PbZrSr2O6 [P4/mmm] by GGA-PBEsol => ΔEf -2.53 eV/atom
AgIr [Cmmm] by r²SCAN => ΔEf 0.40 eV/atom
HfZr3C3N [R3m] by PET-OMat-S (machine-learned potential) => ΔEf -1.20 eV/atom
AgAuPd2In8 [P422] by GGA-PBE (remark: doubtful: it includes the strain energy of another functional's geometry) => ΔEf -0.20 eV/atom